Ba(110) on Ti2N(101) (anti-rutile structure) | r2SCAN+rVV10 | work of separation 1.66 J/m² | work of adhesion (at most twice the metal's surface energy) 0.80 J/m² | contact angle 0 degrees | spacing 2.16 Å
Tl(0001) on TiSi2(001) (C54 structure) | r2SCAN+rVV10 | work of separation 1.22 J/m² | work of adhesion (at most twice the metal's surface energy) 0.94 J/m² | contact angle 0 degrees | spacing 2.69 Å